Task: estimate the SevenNet-0 (machine-learned potential) result for orthorhombic intermetallic Cr$_{2}$Fe(010) (space group No. 69) (t$_{film}$ = 9.7 Å).
Answer: surface formation energy 2.16 J m-2